Computed values

| formula | case | theory | remark | shortest bond from adsorbate F to surface Hf [Å] | largest change in F-N bond length on adsorption [Å] |
|---|---|---|---|---|---|
| NF3 on clean monoclinic HfO2(001) | associative (non-dissociative) adsorption at 0.95 nm⁻² | r²SCAN+rVV10 | the surface is metastable, as it has a lower form; at best metastable, as a reacted form is lower in r2SCAN+rVV10 | 2.41 | 0.151 |